Calculated properties

ScSeS (C2/m) by DFT (LDA) (remark: doubtful: it includes the strain energy of another functional's geometry) -> ΔH_f -1.6 eV per atom